DFT results

Formula  Space group  Method  Computed energy gap [eV]  measured
La2(CN2)NI  Cmmm  HSE06  2.5  -
NaInF4  P1  r2SCAN  4.7  -
Ba₂MgCd₃Bi₄  P-4m2  r2SCAN+rVV10  0.0  -
LiAgNiF6  P42nm  r2SCANh  1.3  -
KNaS₂O₇  P1  HSE06  7.2  -
Ce₄Co₃Ir₇B₄  R-3m  r2SCAN  0.0  -
MnO  Cmc2₁  r2SCAN+U  1.0  MnO (Fm-3m): band gap = 3.6 eV (298 K)
Mn2PN3  Imm2  r2SCAN+rVV10  1.4  -